According to PBEsol, Ru on Nb's site at the 1/2⟨111⟩ edge dislocation in Nb (Im-3m) (Burgers vector 1/2⟨111⟩, line along ⟨112⟩, glide plane (110), one defect per 8.0 Å of line) has a distance between Ru and its closest neighboring atom at the core of 2.48 Å, a q_Löwdin(Ru) at the dislocation core of 0.14 e, a distance r from the core center, most stable site of 1.1 Å and an excess Voronoi volume of its most stable site in the clean dislocation core of -3.5 %.